DFT results

- α-cristobalite SiO2(101) with 4.9 single silanols per nm², band of the rock of CH2 bonded to C and O (the highest in wavenumber of 3 such; one mode per cell) at the reacting site after the step O-HfCl3* + glycol → O-HfCl2(OCH2CH2OH)* + HCl (earlier: HfCl4 binds at O-H and loses Cl as HCl), 1.6 nm² cell: r2SCAN+rVV10 (remark: not checked against measurements; the product may have lower forms) IR intensity per cell with the field normal to the surface 1.3 km/mol